| crystal | space group | theory | result |
|---|---|---|---|
| BaInSe2 | P21/c, #14 | r2SCAN+rVV10 | size of the In NMR quadrupolar coupling CQ 134 MHz; highest pure quadrupole resonance frequency of indium 21.7 MHz |
| Ba2Co2Ge2C | P-1, #2 | r2SCAN | intraband plasma frequency 2.82 eV; r.m.s. Fermi speed 3.75 ×10⁵ m/s; ρ0 × λ 24.6 ×10⁻¹⁶ Ω m²; lowest free-carrier plasma energy 1.62 eV; maximum plasma energy ħω_p 3.78 eV; figure of merit ρλ along the optimal transport axis 14.5 ×10⁻¹⁶ Ω m² |
| KGdO2 | R-3m, #166 | r2SCAN | electric field gradient Vzz at K -3.52 ×10²¹ V/m²; electric field gradient asymmetry η at the potassium nucleus 0.00; size of the K NMR quadrupolar coupling CQ 5.13 MHz; highest pure quadrupole resonance frequency of potassium 2.57 MHz; electric field gradient Vzz at Gd 17.7 ×10²¹ V/m²; electric field gradient asymmetry η at the gadolinium nucleus 0.00 |
| Sr2Mn(BO3)2 | R-3m, #166 | r2SCAN+U | electric field gradient Vzz at O -6.00 ×10²¹ V/m²; electric field gradient asymmetry η at the oxygen nucleus 0.62; size of the O NMR quadrupolar coupling CQ 3.72 MHz; highest pure quadrupole resonance frequency of oxygen 1.05 MHz |
| CuMgP2O7 | P21/c, #14 | r2SCAN | volume per atom 10.8 A^3/atom |
| FePa(PO4)2 | P-1, #2 | r2SCAN+U | enthalpy of formation -2.71 eV atom⁻¹ |
| CaAg4Sb2 | R-3m | r2SCAN | calculated band-gap energy 0.00 eV |
| Ag4Bi3GeTe8 | R-3m, #166 | r2SCAN+rVV10 | DOS at EF 0.24 per eV per atom |
| La3CoGaS7 | P63 | r2SCAN | electric field gradient Vzz at La -10.4 ×10²¹ V/m²; electric field gradient asymmetry η at the lanthanum nucleus 0.87; size of the La NMR quadrupolar coupling CQ 51.6 MHz; highest pure quadrupole resonance frequency of lanthanum 10.2 MHz; electric field gradient Vzz at Co -9.33 ×10²¹ V/m²; electric field gradient asymmetry η at the cobalt nucleus 0.45 |
| La2CuIn | P4/mmm | r2SCAN | energy width ΔE of the hyperbolic window 0.00 eV; average interband contribution to Im(ε) in the 800–2500 nm range 31 |
| CaCuAlGe2 | I-4m2, #119 | r2SCAN | PDOS(EF) of calcium 3d orbitals per eV per atom of Ca 0.37; PDOS(EF) of copper 3d orbitals per eV per atom of Cu 0.12; PDOS(EF) of aluminum 3p orbitals per eV per atom of Al 0.21; PDOS(EF) of germanium 4s orbitals per eV per atom of Ge 0.13; PDOS(EF) of germanium 4p orbitals per eV per atom of Ge 0.28 |
| Na3LiPu2S6 | C2/m | r2SCAN | enthalpy of formation -1.69 eV atom⁻¹ |